ordered CaMgSn0.75Ge0.25 [I4mm] was studied in MACE-MPA-0 (machine-learned potential), where its ΔE_f equals -0.54 eV atom⁻¹.